Calculated properties

| Crystal | Symmetry | Case | Functional | Electron affinity [eV] |
|---|---|---|---|---|
| ZnSb2O6 | P4_2/mnm | (100)-oriented surface, slab thickness = 7.0 Å | DFT-PBEsol | 6.49 |